monoclinic ZrO2 (space group P21/c), Zr-site Sr paired with O-site F, charge 0, spin 1/2, on the O site with 3 Zr at a mean 2.09 Å, about C1 symmetry, nucleus: Zr with 7 O at 1.99 to 2.37 Å, 2.12 Å from the atom with the most spin by HSE06 (remark: this charge is never the stable one; the isotropic part is numerically unsure by about 3 MHz; the isotropic part lacks core polarization) => ⁹¹Zr isotropic hyperfine coupling constant 14.3 MHz
HfZrO4 (space group Pc), Hf-site Ti paired with O-site F, polar orthorhombic phase, Hf and Zr in alternate (001) planes, charge -1, spin 1, on the O site with 2 Hf and 1 Zr at a mean 2.11 Å, about C1 symmetry, nucleus: Zr with 7 O at 2.05 to 2.26 Å, 3.89 Å from the atom with the most spin by PBEsol on HSE06 geometries (remark: hardly checked against measurements for such a metal; the isotropic part is numerically unsure by about 3 MHz; the isotropic part lacks core polarization) => ⁹¹Zr isotropic hyperfine coupling constant -1.25 MHz
monoclinic HfO2 (space group P21/c), Sn on Hf's site next to Zr on Hf's site, charge -1, spin 1/2, about C1 symmetry, nucleus: Zr with 7 O at 2.02 to 2.27 Å, part of the defect, 3.87 Å from the atom with the most spin by HSE06 (remark: this charge is never the stable one; the isotropic part is numerically unsure by about 3 MHz; the isotropic part lacks core polarization) => ⁹¹Zr isotropic hyperfine coupling constant -1.31 MHz
ZrSiO4 (space group I41/amd), Y on Zr's site next to a vacancy of O, charge 0, spin 1/2, about Cs symmetry, nucleus: Zr with 8 O at 2.11 to 2.28 Å, 3.66 Å from the atom with the most spin by r2SCAN on HSE06 geometries (remark: this charge is never the stable one; the isotropic part is numerically unsure by about 3 MHz; the isotropic part lacks core polarization; in a test radical the isotropic part was over 25% off the all-electron value) => ⁹¹Zr isotropic hyperfine coupling constant -15.0 MHz